First-principles data

## orthorhombic CrTiTaC₃ (Imm2)
PBEsol+DMFT results
largest lasting magnetic moment of any d shell in the paramagnetic regime: 1.437 μ_B
largest instantaneous d-shell moment m_inst: 2.311 μ_B
quasiparticle mass enhancement 1/Z: 2.711

## trigonal ZrNbMo (P3m1)
PBEsol+DMFT results
largest lasting magnetic moment of any d shell in the paramagnetic regime: 0.103 μ_B
largest instantaneous d-shell moment m_inst: 1.762 μ_B
quasiparticle mass enhancement 1/Z: 1.072

## cubic TaCoCu₄ (F4̄3m)
PBEsol+DMFT results
largest lasting magnetic moment of any d shell in the paramagnetic regime: 0.279 μ_B
largest instantaneous d-shell moment m_inst: 1.487 μ_B
quasiparticle mass enhancement 1/Z: 1.264

## V4GeSiN2 (P-6m2)
PBEsol+DMFT results
largest lasting magnetic moment of any d shell in the paramagnetic regime: 0.316 μ_B
largest instantaneous d-shell moment m_inst: 1.843 μ_B
quasiparticle mass enhancement 1/Z: 1.325

## Mo2GeSi3 (P4/nmm)
PBEsol+DMFT results
largest lasting magnetic moment of any d shell in the paramagnetic regime: 0.052 μ_B
largest instantaneous d-shell moment m_inst: 1.682 μ_B
quasiparticle mass enhancement 1/Z: 1.059

## tetragonal ordered Ba₀.₅Ca₀.₅NiSi (P4mm)
PBEsol+DMFT results
largest lasting magnetic moment of any d shell in the paramagnetic regime: 0.063 μ_B
largest instantaneous d-shell moment m_inst: 0.972 μ_B
quasiparticle mass enhancement 1/Z: 1.101

## trigonal TiMoSeTe₃ (P3m1)
PBEsol+DMFT results
largest lasting magnetic moment of any d shell in the paramagnetic regime: 0.116 μ_B
largest instantaneous d-shell moment m_inst: 1.803 μ_B
quasiparticle mass enhancement 1/Z: 1.132

## tetragonal WCoAl₅ (P4/mmm)
PBEsol+DMFT results
largest lasting magnetic moment of any d shell in the paramagnetic regime: 0.073 μ_B
largest instantaneous d-shell moment m_inst: 1.292 μ_B
quasiparticle mass enhancement 1/Z: 1.046

## tetragonal VTa₅Pt₂ (P4̄m2)
PBEsol+DMFT results
largest lasting magnetic moment of any d shell in the paramagnetic regime: 0.643 μ_B
largest instantaneous d-shell moment m_inst: 1.970 μ_B
quasiparticle mass enhancement 1/Z: 1.169

## trigonal Ba₃FeBi₂O₉ (P3̄m1), under 3 GPa pressure
PBEsol+DMFT results
largest lasting magnetic moment of any d shell in the paramagnetic regime: 4.430 μ_B
largest instantaneous d-shell moment m_inst: 4.497 μ_B

## trigonal CaMgVI₆ (P312), (0001) in-plane biaxial strain of +2%, no out-of-plane cell relaxation
PBEsol+DMFT results
largest lasting magnetic moment of any d shell in the paramagnetic regime: 3.018 μ_B
largest instantaneous d-shell moment m_inst: 3.099 μ_B

## rhombohedral Na₂RuBr₆ (R3̄)
PBEsol+DMFT results
largest lasting magnetic moment of any d shell in the paramagnetic regime: 1.766 μ_B
largest instantaneous d-shell moment m_inst: 2.158 μ_B

## half-Heusler MgNiSb (F-43m)
PBEsol+DMFT results
largest lasting magnetic moment of any d shell in the paramagnetic regime: 0.057 μ_B
largest instantaneous d-shell moment m_inst: 0.903 μ_B
quasiparticle mass enhancement 1/Z: 1.189

## Pb2CuAuO4 (P4/mmm), on the lattice of Ba2CuAuO4
PBEsol+DMFT results
remark: doubtful: the run may have ended in a false, metastable or unconverged electronic or spin state
largest lasting magnetic moment of any d shell in the paramagnetic regime: 0.021 μ_B
largest instantaneous d-shell moment m_inst: 0.402 μ_B
quasiparticle mass enhancement 1/Z: 1.002

## TiO (P-62m), +4.5% biaxial strain in the (0001) plane, other dimensions held
PBEsol+DMFT results
largest lasting magnetic moment of any d shell in the paramagnetic regime: 0.041 μ_B
largest instantaneous d-shell moment m_inst: 1.469 μ_B
quasiparticle mass enhancement 1/Z: 1.267

## AlB2-type vanadium diboride
PBEsol+DMFT results
largest lasting magnetic moment of any d shell in the paramagnetic regime: 0.134 μ_B
largest instantaneous d-shell moment m_inst: 1.762 μ_B
quasiparticle mass enhancement 1/Z: 1.191